bare NiSi(010), in the setting Pnma, whose b is the shortest axis, C atom (in C2H6Al; bonded to 3 H and Al) of reacted AlMe3 (split into C2H6Al (on Ni and Si) and CH3 (on Si)), coverage 0.89 per nm² by r2SCAN+rVV10 (remark: the thin slab distorts; the surface is metastable, as it has a lower form; other products may be lower) => bond length d(C-H) 1.09 angstrom, bond length d(C-Al) 1.95 angstrom, height above the topmost non-hydrogen atom of the adsorbate-free surface 3.6 angstrom
hydroxylated monoclinic HfO2(-111), with 2.3 terminal OH and 2.3 bridging OH per nm², C atom (bonded to 3 H and C) of intact adsorbed butanal, coverage 0.76 per nm² by r2SCAN+rVV10 (remark: a bond of the surface opens) => bond length d(C-H) 1.09 angstrom, C–C bond length 1.52 angstrom, height above the topmost non-hydrogen atom of the adsorbate-free surface 3.3 angstrom
gaseous (2,4-dimethylpentadienyl)(ethylcyclopentadienyl)ruthenium (Ru(EtCp)(dmpd)), C atom (bonded to 3 H and C; C-C 1.52 Å), isolated gas-phase molecule by r2SCAN+rVV10 => bond length d(C-H) 1.09 angstrom
Ru(0001)-(2×2) with 0.25 ML of O in hcp sites, C atom (bonded to H and 2 C, and to Ru of the surface; one of 4 alike) of intact adsorbed benzaldehyde, surface coverage 0.99 nm⁻² by r2SCAN+rVV10 (remark: a bond of the surface opens) => bond length d(C-H) 1.09 angstrom, minimum C–C bond length 1.44 angstrom, largest bond length d(C–C) 1.46 angstrom, carbon–ruthenium bond distance to the surface 2.17 angstrom, height above the topmost non-hydrogen atom of the adsorbate-free surface 1.0 angstrom
ordered Hf0.5Zr0.5O2 in Pc, C–H defect pair (C(O)–H(i)), orthorhombic (polar), (001) planes occupied alternately by Hf and Zr, defect charge -1, O site with CN = 4, C1 local symmetry by RPBE at r2SCAN's lattice => d(C–H) at the defect 1.106 angstrom
amorphous SiO2 with 4.1 Si-CH3 per nm², C atom (in a molecule with no bond to the surface; bonded to 3 H and C; one of 2 alike) of intact adsorbed Hf(MeCp)2Me(OMe), coverage 0.69 per nm² by r2SCAN+rVV10 (remark: one small patch, and a learned potential made the glass) => bond length d(C-H) 1.09 angstrom, C–C bond length 1.49 angstrom, height above the topmost non-hydrogen atom of the adsorbate-free surface 3.7 angstrom
non-crystalline Si3N4 functionalized with NH2 at 4.3 groups/nm² and NH at 4.3 groups/nm², C atom (bonded to H, 2 C and Mg; one of 6 alike) of intact adsorbed MgCp2, surface coverage 0.86 nm⁻² by r2SCAN+rVV10 (remark: one small patch, and a learned potential made the glass; the surface is metastable, as it has a lower form; partly dissociated, with a bond stretched by over 18%) => bond length d(C-H) 1.08 angstrom, C–C bond length 1.41 angstrom, bond length d(C-Mg) 2.51 angstrom, height above the topmost non-hydrogen atom of the adsorbate-free surface 2.0 angstrom
gaseous trifluoroacetylacetone (enol) (Htfac), C atom (bonded to 3 H and C), isolated molecule by r2SCAN+rVV10 => bond length d(C-H) 1.09 angstrom, C–C bond length 1.48 angstrom